Computed values

formula	space group	system	theory	result
As3SSn4	Cmmm	Fe dopant on a Sn site (next to 5 As and 1 S), on 1 of 16 sublattice sites	r2SCAN+rVV10	DOS near E_F (about ±0.4 eV) 0.377 states/eV per atom; spin polarisation of the electronic states near the Fermi level -3.46 %; net magnetic moment of the simulation cell (spin only) 3.108 Bohr magnetons; maximum atom-resolved spin moment 3.256 Bohr magnetons
AlPt3	P4/mbm	Ga dopant on an Al site, on 1 of 8 sublattice sites	DFT-r2SCAN	DOS near E_F (about ±0.4 eV) 0.512 states/eV per atom
MnPd14Ag	P4/mmm	neutral Pd vacancy (site 3 of 5), 32-atom cell	MS-PBEl	DOS near E_F (about ±0.4 eV) 1.219 states/eV per atom; spin polarisation of the electronic states near the Fermi level -11.45 %; net magnetic moment of the simulation cell (spin only) 16.36 Bohr magnetons; maximum atom-resolved spin moment 4.172 Bohr magnetons
L12 CrNi3	Pm-3m	-	DFT-PBEsol	DOS near E_F (about ±0.4 eV) 1.211 states/eV per atom; spin polarisation of the electronic states near the Fermi level 64.96 %; arithmetic mean of the Voigt and Reuss shear moduli 117.7 GPa; Hill-averaged Young's modulus 301.3 GPa; C11 327.8 GPa; C12 178.3 GPa